formula, symmetry, case, method, remark, result
rhodium silicide (RhSi), #62, "(110) surface, outer planes as cut: Rh2/Si/Si/Rh2 at depths of 0.0/0.5/0.9/1.4 Å, axes: 5.6 × 3.1 × 6.4 Å", r2SCAN+rVV10//rev-vdW-DF2, not checked against measurements, surface energy (at mid-range chemical potentials) 2.53 J/m²
unsupported (101) nanosheet comprising 5 cationic layers of t-ZrO2 (P42/nmc), -, "indexed on a 3.6 × 3.6 × 5.2 Å cell, with 4 × (O replaced by NH) on each face per 45 Å² cell", LDA on r2SCAN+rVV10 geometries, not checked against measurements, "surface energy (mean of both faces, relative to the crystal and free NH3 and H2O at 0 K) 2.91 J/m²; energy relative to the bulk monoclinic (P21/c) phase and free NH3 and H2O at 0 K 881.5 meV per cation; energy of the crystal that it was cut from relative to the bulk monoclinic (P21/c) phase 54.7 meV per cation; energy change from the bare film (per O replaced by NH, taking up NH3 and giving off H2O, negative if favorable) 1.066 eV"